DFT results

crystal  system  theory  remark  largest free energy barrier at 25 °C measured from the reactants or any preceding minimum [kJ/mol]  log10 k (Eyring, per bond, k in s⁻¹, 25 °C, 1 M etchant)
aqueous acid etch step on an oxidized Ta nitride surface (cluster TaO(OH)₂-NHTaO(OH)₂, Ta-N bond hydrolyzed with H₃O⁺)  3 more waters included explicitly, 1 mol dm⁻³ etchant, proceeds by hydrolysis  PBE0-D3(BJ)/SMD//B3LYP-D4  this method missed its lab check; the metal has fewer neighbors than in many solids, so may react far more easily than its film; the metal may hold too few waters; ωB97M-V's barriers on metals are below measured ones; forms with a further bridge, which can be much lower, were left out  45.1  4.9